Simulation summary

Formula	Space group	Theory	Remark	Enthalpy of formation [eV atom⁻¹]
FeCoPdNi	Pmmm	DFT-PBE	doubtful: it includes the strain energy of another functional's geometry	-0.01